- tetragonal CuNi₂AuN (space group P4/mmm, no. 123): r2SCAN lowest q = 0 optical phonon frequency ν_opt (minus sign if imaginary) 125.2 cm-1, phonon-limited basal-plane resistivity at room temperature 27.77 μΩ cm, phonon-limited electrical resistivity ρ_c at room temperature 67.11 μΩ cm, electron-phonon coupling constant λ 0.540, mean free path l_e of conduction electrons at room temperature 6.720 nm